{"formula": "CaVSi2O6", "sg": "C2/c", "xc": "Boltzmann equation in the hybrid HSE06", "share of the lattice thermal conductivity that is tunnelling between modes at 300 K by the Boltzmann equation in HSE06 [%]": 7.68, "mean width of the phonons, as a share of their frequency, in HSE06 at 300 K [%]": 1.3}
{"formula": "scandium(III) sulfide (Sc2S3)", "sg": "Fddd, orthorhombic", "xc": "Boltzmann equation in the hybrid HSE06", "share of the lattice thermal conductivity that is tunnelling between modes at 300 K by the Boltzmann equation in HSE06 [%]": 7.21, "ratio of the lattice thermal conductivity in HSE06 at 300 K in the best direction to that in the worst": 1.07, "lattice thermal conductivity in HSE06 at 300 K in the worst direction [W/(m K)]": 4.99, "mean width of the phonons, as a share of their frequency, in HSE06 at 300 K [%]": 1.2, "mean lattice thermal conductivity at 300 K by the Boltzmann equation in HSE06 [W/(m K)]": 5.16}
{"formula": "BeZnSi2As4", "sg": "I-42m, tetragonal", "xc": "Boltzmann equation in the hybrid HSE06", "share of the lattice thermal conductivity that is tunnelling between modes at 300 K by the Boltzmann equation in HSE06 [%]": 0.21, "ratio of the best direction's lattice thermal conductivity to the worst's at 300 K by the Boltzmann equation in HSE06": 1.25, "lattice thermal conductivity in its worst direction at 300 K by the Boltzmann equation in HSE06 [W/(m K)]": 36.59, "mean width of the phonons, as a share of their frequency, at 300 K by the Boltzmann equation in HSE06 [%]": 0.34, "mean lattice thermal conductivity in HSE06 at 300 K [W/(m K)]": 42.6}
{"formula": "delafossite copper indium oxide", "xc": "Boltzmann equation in the hybrid HSE06", "share of the lattice thermal conductivity that is tunnelling between modes at 300 K by the Boltzmann equation in HSE06 [%]": 0.32, "ratio of the best direction's lattice thermal conductivity to the worst's at 300 K by the Boltzmann equation in HSE06": 1.56, "lattice thermal conductivity in its worst direction at 300 K by the Boltzmann equation in HSE06 [W/(m K)]": 26.80, "mean width of the phonons, as a share of their frequency, at 300 K by the Boltzmann equation in HSE06 [%]": 1.14, "mean lattice thermal conductivity in HSE06 at 300 K [W/(m K)]": 31.83}
{"formula": "HoBiS3", "sg": "R3c, rhombohedral", "xc": "Boltzmann equation in the hybrid HSE06", "share of the lattice thermal conductivity that is tunnelling between modes at 300 K by the Boltzmann equation in HSE06 [%]": 16.37, "ratio of the best direction's lattice thermal conductivity to the worst's at 300 K by the Boltzmann equation in HSE06": 1.13, "lattice thermal conductivity in its worst direction at 300 K by the Boltzmann equation in HSE06 [W/(m K)]": 1.48, "mean width of the phonons, as a share of their frequency, at 300 K by the Boltzmann equation in HSE06 [%]": 5.06, "mean lattice thermal conductivity in HSE06 at 300 K [W/(m K)]": 1.54}
{"formula": "Cu2ZnSiS4", "sg": "Pc", "xc": "Boltzmann equation in the hybrid HSE06", "share of the lattice thermal conductivity that is tunnelling between modes at 300 K by the Boltzmann equation in HSE06 [%]": 3.20, "ratio of the best direction's lattice thermal conductivity to the worst's at 300 K by the Boltzmann equation in HSE06": 1.11, "lattice thermal conductivity in its worst direction at 300 K by the Boltzmann equation in HSE06 [W/(m K)]": 4.71, "mean width of the phonons, as a share of their frequency, at 300 K by the Boltzmann equation in HSE06 [%]": 3.28, "mean lattice thermal conductivity in HSE06 at 300 K [W/(m K)]": 4.9}
{"formula": "Ca3Bi2Te6", "sg": "R-3m, rhombohedral", "xc": "Boltzmann equation in the hybrid HSE06+D3", "remark": "relaxed again to a volume 8% smaller than its try's", "share of the lattice thermal conductivity that is tunnelling between modes at 300 K by the Boltzmann equation in HSE06 [%]": 6.83, "mean width of the phonons, as a share of their frequency, in HSE06 at 300 K [%]": 1.1, "mean lattice thermal conductivity at 300 K by the Boltzmann equation in HSE06 [W/(m K)]": 2.54}
{"formula": "CdAl4As4Se", "sg": "R3m, rhombohedral", "xc": "Boltzmann equation in the hybrid HSE06", "share of the lattice thermal conductivity that is tunnelling between modes at 300 K by the Boltzmann equation in HSE06 [%]": 0.56, "ratio of the best direction's lattice thermal conductivity to the worst's at 300 K by the Boltzmann equation in HSE06": 3.69, "lattice thermal conductivity in its worst direction at 300 K by the Boltzmann equation in HSE06 [W/(m K)]": 5.91, "mean width of the phonons, as a share of their frequency, at 300 K by the Boltzmann equation in HSE06 [%]": 0.56, "mean lattice thermal conductivity in HSE06 at 300 K [W/(m K)]": 16.5}
{"formula": "Bi4ZnO9", "sg": "P2/c, monoclinic", "xc": "Boltzmann equation in the hybrid HSE06", "share of the lattice thermal conductivity that is tunnelling between modes at 300 K by the Boltzmann equation in HSE06 [%]": 27.80, "ratio of the lattice thermal conductivity in HSE06 at 300 K in the best direction to that in the worst": 1.38, "lattice thermal conductivity in HSE06 at 300 K in the worst direction [W/(m K)]": 1.29, "mean width of the phonons, as a share of their frequency, in HSE06 at 300 K [%]": 3.5, "mean lattice thermal conductivity at 300 K by the Boltzmann equation in HSE06 [W/(m K)]": 1.53}
{"formula": "CuInSeS", "sg": "I212121, orthorhombic", "xc": "Boltzmann equation in the hybrid HSE06", "share of the lattice thermal conductivity that is tunnelling between modes at 300 K by the Boltzmann equation in HSE06 [%]": 1.92, "ratio of the best direction's lattice thermal conductivity to the worst's at 300 K by the Boltzmann equation in HSE06": 1.06, "lattice thermal conductivity in its worst direction at 300 K by the Boltzmann equation in HSE06 [W/(m K)]": 5.46, "mean width of the phonons, as a share of their frequency, at 300 K by the Boltzmann equation in HSE06 [%]": 2.91, "mean lattice thermal conductivity in HSE06 at 300 K [W/(m K)]": 5.59}
{"formula": "CdAsP", "sg": "I212121, orthorhombic", "xc": "Boltzmann equation in the hybrid HSE06", "share of the lattice thermal conductivity that is tunnelling between modes at 300 K by the Boltzmann equation in HSE06 [%]": 1.70, "ratio of the best direction's lattice thermal conductivity to the worst's at 300 K by the Boltzmann equation in HSE06": 1.69, "lattice thermal conductivity in its worst direction at 300 K by the Boltzmann equation in HSE06 [W/(m K)]": 3.37, "mean width of the phonons, as a share of their frequency, at 300 K by the Boltzmann equation in HSE06 [%]": 1.54, "mean lattice thermal conductivity in HSE06 at 300 K [W/(m K)]": 4.34}
{"formula": "BaLu2O4", "sg": "Cmcm, orthorhombic", "xc": "Boltzmann equation in the hybrid HSE06", "share of the lattice thermal conductivity that is tunnelling between modes at 300 K by the Boltzmann equation in HSE06 [%]": 5.03, "ratio of the best direction's lattice thermal conductivity to the worst's at 300 K by the Boltzmann equation in HSE06": 1.65, "lattice thermal conductivity in its worst direction at 300 K by the Boltzmann equation in HSE06 [W/(m K)]": 5.62, "mean width of the phonons, as a share of their frequency, at 300 K by the Boltzmann equation in HSE06 [%]": 2.47, "mean lattice thermal conductivity in HSE06 at 300 K [W/(m K)]": 6.95}